{"formula": "clean Co(0001) surface", "case": "surface Co atom (bonded to 9 Co, and to O of the adsorbate; 0.1 Å above the adsorbate-free surface's top heavy atom) beside the adsorbed product of the step OMe* → H2C=O* + H* (earlier: OMe is adsorbed alone), surface concentration Γ = 1.19 nm⁻²", "xc": "r2SCAN on r2SCAN+rVV10 geometries", "remark": "the product may have lower forms", "ground-state partial charge on Co from Bader analysis [e]": 0.18, "Co Bader charge (core-hole state, incl. hole charge) [e]": 0.05, "ground-state local spin moment of Co [μB]": 1.91, "local spin magnetic moment on Co in the core-hole state [μB]": 0.58}